First-principles data

Compound  Space group  Case  Theory  Remark  ²⁷Al principal hyperfine constant Aii (smallest in magnitude) [MHz]  Intermediate-magnitude principal value of the ²⁷Al hyperfine tensor [MHz]  Principal ²⁷Al hyperfine coupling of largest magnitude [MHz]
alpha-Al2O3  R-3c  Cl on O's site next to a vacancy of Al, charge -1, spin 1/2, about C1 symmetry, nucleus: Al with 6 O at 1.82 to 1.99 Å, 1.93 Å from the atom with the most spin  HSE06  the isotropic part lacks core polarization  -20.1  -23.2  -23.4